DFT results

1. Zr2MnPt9 (space group P4/mmm): WC N(E) within ~0.4 eV of E_F 0.542 states/eV per atom, spin polarisation in the vicinity of the Fermi level 20.40 %, highest spin moment of any atom 4.005 μB
2. Ir2Pd2CoNi3Si4 (space group Fmm2): BLYP N(E) within ~0.4 eV of E_F 0.524 states/eV per atom
3. ordered PtSSe0.5Te0.5 (space group P2_1/m): DFT-LDA N(E) within ~0.4 eV of E_F 0.289 states/eV per atom
4. MgScRhPt (space group P4/nmm): HSE06 hybrid DFT N(E) within ~0.4 eV of E_F 0.297 states/eV per atom
5. MnNiZn6 (space group I4/mmm), at p = 3 GPa: r²SCAN+rVV10 N(E) within ~0.4 eV of E_F 0.328 states/eV per atom, highest spin moment of any atom 3.307 μB
6. La5Sb3 (space group P63/mcm): SCAN N(E) within ~0.4 eV of E_F 0.972 states/eV per atom
7. MnB2 (manganese diboride) (space group P6/mmm), -1.2% strain applied along the [0001] axis: mTASK N(E) within ~0.4 eV of E_F 0.086 states/eV per atom, highest spin moment of any atom 3.209 μB; vs experiment: unstrained MnB2 (P6/mmm): ordered moment 2.6 μB (for Mn, 77 K)
8. VCo6Ge6 (space group P6/mmm), in the HfCo6Ge6 lattice: r2SCAN meta-GGA N(E) within ~0.4 eV of E_F 0.663 states/eV per atom, spin polarisation in the vicinity of the Fermi level -41.85 %, highest spin moment of any atom 2.181 μB
9. LaMnRuP2 (space group I-4m2): vdW-DF3-opt1 N(E) within ~0.4 eV of E_F 0.705 states/eV per atom
10. Cd2SnHg3Te6 (space group Cm), at 2 GPa: r2SCAN meta-GGA N(E) within ~0.4 eV of E_F 0.299 states/eV per atom
11. V2RuIrRh8 (space group C2/m), [100]–[010] shear strain: +3.6%: optB88-vdW N(E) within ~0.4 eV of E_F 0.951 states/eV per atom
12. ordered GaSb0.5P0.5As (space group P3m1), in the Ga2AlPAs2 lattice: PBEsol+D3 N(E) within ~0.4 eV of E_F 0.235 states/eV per atom
13. TiCo2Ge (space group Fm-3m): r2SCAN meta-GGA N(E) within ~0.4 eV of E_F 0.217 states/eV per atom, spin polarisation in the vicinity of the Fermi level 93.92 %, highest spin moment of any atom 1.181 μB
14. Bi3RuMn2O9 (space group C2/m): BLYP N(E) within ~0.4 eV of E_F 0.368 states/eV per atom, spin polarisation in the vicinity of the Fermi level -3.57 %, highest spin moment of any atom 3.477 μB
15. Si3C2Sn (space group P3m1), +0.75% biaxial strain in the (0001) plane: BEEF-vdW N(E) within ~0.4 eV of E_F 0.107 states/eV per atom, E_strain 1.422 meV/atom, average in-plane stress (tensile positive) 1.937 GPa
16. Pt7Ge2Si2 (space group P3m1): DFT-LDA N(E) within ~0.4 eV of E_F 0.361 states/eV per atom
17. FeN (iron mononitride) (space group I4/mmm): DFT (PBEsol) N(E) within ~0.4 eV of E_F 1.153 states/eV per atom, VRH shear modulus G 85.98 GPa, Hill-averaged Young's modulus 231.4 GPa, highest spin moment of any atom 1.985 μB, ν (Hill average) 0.345, polycrystalline longitudinal sound velocity 7.121 km/s
18. Nb4ZrB6 (space group Cmmm), on the lattice of Nb4VB6: MS0 N(E) within ~0.4 eV of E_F 0.188 states/eV per atom
19. TaRu3O8 (space group C2/m), at p = 5 GPa: DFT-LDA N(E) within ~0.4 eV of E_F 0.652 states/eV per atom
20. Ir3RuO8 (space group R-3): MS0 N(E) within ~0.4 eV of E_F 0.603 states/eV per atom
21. Ni5AgIn9 (space group P31m), (0001) biaxial strain, ε = +2%: WC N(E) within ~0.4 eV of E_F 0.342 states/eV per atom
22. Ni6CoSi7 (space group P4/mmm): vdW-DF2 N(E) within ~0.4 eV of E_F 0.370 states/eV per atom
23. Sr3In2O5Te (space group P4/mmm): AM05 N(E) within ~0.4 eV of E_F 0.074 states/eV per atom
24. TaNb2Ni2Al7 (space group Cm), at p = 16 GPa: DFT (PBEsol) N(E) within ~0.4 eV of E_F 0.553 states/eV per atom